Simulation summary

- rhombohedral MgMnC₂O₆ in R-3, neutral manganese vacancy, 40-atom cell: B1WC computed largest energy gap near the Fermi level 1.483 eV, computed energy separation between the highest filled and lowest empty states 0.756 eV, net spin magnetic moment per cell 13 μB, maximum atom-resolved spin moment 4.574 μB
- L12 TaCo3 in Pm-3m, As substituting for Ta, 1 in 8: mBEEF DOS within ~0.4 eV of EF 0.700 states/eV per atom
- tetragonal ordered MgSn₀.₅Si₀.₅As₂ in I-4, gallium replacing magnesium (site 2 of 2), 1 in 10: r2SCAN+D3(BJ)-ATM energy of substitution 1.81 eV
- monoclinic ordered BaCuCrTe₂.₅S₀.₅ in Pm: SevenNet-0 (machine-learned potential) max. Γ phonon freq. (computed cell) 235.5 cm⁻¹
- hexagonal NaFeH₃ in P6₃/mmc: r2SCAN-L magnetic moment per atom 0.35 μ_B/atom
- monoclinic AcHO₂(100) in P2₁, 8.5 Å film: optB86b-vdW electron affinity χ 1.85 eV
- WNiSi, (001)-oriented film, about 10 Å thick (on the ordered crystal's own axes), with Co for the outermost W: HSEsol DOS within ~0.2 eV of EF 0.325 states/eV per atom, spin polarization P close to the Fermi level -11.01 %, maximum atom-resolved spin moment 1.828 μB
- La2Ir4CoAs3 in P-4m2, neutral As-on-Ir antisite (site 1 of 3), 30-atom cell: DFT (r2SCAN) DOS within ~0.4 eV of EF 0.419 states/eV per atom, spin polarization P close to the Fermi level -14.94 %, net spin magnetic moment per cell 7.543 μB, maximum atom-resolved spin moment 2.148 μB
- C14 TiZn₂(10-10), 13.0 Å film: DFT (PBEsol) surface energy per unit area 1.78 J m-2
- orthorhombic SrPtAuAl₅(100) in Imm2, 10.3 Å film: DFT (r2SCAN) surface energy per unit area 1.23 J m-2
- trigonal Co₂In₃ in P-3m1: PBEsol+DMFT maximum long-time d-shell magnetic moment in the paramagnetic phase 0.410 μB, instantaneous d-shell moment (maximum over sites) 1.433 μB
- orthorhombic silver(III) oxide (Ag₂O₃) in Fdd2, (110) surface plane, 16.2 Å film: DFT-LDA ionization potential 6.63 eV